We ran r2SCAN+rVV10//rev-vdW-DF2 on the H-transfer step NH₃(ad) + hfac(ad) → NH₂(ad) + hfacH(ad) on the (100) facet of Ir (Hhfac: hexafluoroacetylacetone (enol), hfac: hexafluoroacetylacetonate) (remark: the same calculation in rev-vdW-DF2 missed its lab check; a lower minimum lies just before the saddle) and found that its barrier height from the separately adsorbed reactants is 0.93 eV.
We ran optB88-vdW//rev-vdW-DF2 on the reaction Rh(hfac)* + O* → Rh(CF3C(O)CC(CF3)O)* + OH* on Rh(100) (hfac: hexafluoroacetylacetonate) (remark: the same calculation in rev-vdW-DF2 missed its lab check; a bond is so stretched that an adsorbate may be little more than its pieces; the barrier may be too low, as DFT didn't follow the whole path) and found that its barrier height from the separately adsorbed reactants is 1.26 eV.
We ran rev-vdW-DF2 on the surface reaction RuCl₄(ads) + Si(ads) → RuCl₃(ads) + SiCl(ads) on Ru(0001) bearing 11.8 preadsorbed Si per nm² (1.02 nm² cell) (remark: this method missed its lab check on clean surfaces' barriers; it may split as it lands; the layer has a lower arrangement that the search missed; the barrier may be too high, as the path starts above the reactants' lowest state; the surface itself rearranges; a lower path, on which other bonds change too, may exist; only an estimate, as no saddle converged) and found that its barrier height from the separately adsorbed reactants is 1.58 eV.
When the reaction MoCp(CO)2(NO)* + H* → Mo(CO)2(NO)* + CpH* on Mo(111) is calculated with rev-vdW-DF2 (remark: this method missed its lab check; an adsorbate's ring lies on the surface, and has nearly left its metal; the saddle is only one stage's, and another may be higher; DFT didn't follow the whole path), the barrier height from the separately adsorbed reactants is 1.47 eV.